First-principles data

Crystal  Case  Functional  Result
tricarbonyl(1,3-cyclohexadiene)ruthenium adsorbed on hydroxylated monoclinic ZrO2(-111), with 4.5 bridging OH per nm²  coverage 0.75 per nm², intact  r2SCAN+rVV10  distortion energy of the surface on adsorption 0.08 eV; E(adsorbate in adsorbed geometry) − E(relaxed free adsorbate) 0.03 eV; interaction term of the adsorption energy, with adsorbate and surface in their deformed geometries -0.98 eV; nonlocal correlation contribution to the adsorption energy (dispersion) -0.54 eV
product complex of the gas-phase reaction Si(CH3)2(N(CH3)2)2 + Si(OH)(NH2)3 → Si(CH3)2(N(CH3)2)(OSi(NH2)3) + HN(CH3)2  singlet; second reactant: a molecular model of a silanol on nitride; surface modeled: silicon nitride  ωB97X-D3(BJ)  separation of the hydrogen and nitrogen atoms between which the reaction forms a bond 1.02 Å; H-N MBO (bond formed on reaction) 0.94